Simulation summary

| crystal | symmetry | case | method | remark | result |
|---|---|---|---|---|---|
| bixbyite In<sub>2</sub>O<sub>3</sub> | Ia-3 | point defect Ag<sub>In</sub>, charge 0, on the In site with 6 O at 2.13 to 2.23 Å, atom: In with 6 O at 2.06 to 2.25 Å, 3.9 Å from the defect | HSE06 ΔSCF on r²SCAN geometries | such values missed their lab check, which had only other elements | core-level In 3d binding-energy shift (relative to the same site in the perfect crystal) -0.19 eV; core-level In 3d binding-energy shift (relative to the mean over In's sites in the perfect crystal) -0.18 eV |
| w-AlN | - | point defect N<sub>Al</sub>, charge +1, spin 1/2, about Cs symmetry | DFT-HSE06 | - | net spin on all the Al atoms 0.10 electrons; net spin on all the N atoms 0.90 electrons |
| the gas-phase reaction BH2(vinyl) → BH2 + vinyl | - | - | ωB97M(2)//PBE0-D3(BJ) | not checked against measurements | bond dissociation enthalpy at 298 K 496.2 kJ/mol |
| SiF<sub>2</sub> adsorbed on the hydroxylated monoclinic ZrO<sub>2</sub> (-111) surface (4.5 bridging OH/nm²) | - | coverage 0.75 per nm², intact | ωB97M-V//r²SCAN+rVV10 | not checked against measurements; a bond of the surface opens | adsorption energy (negative if bound) -2.02 eV |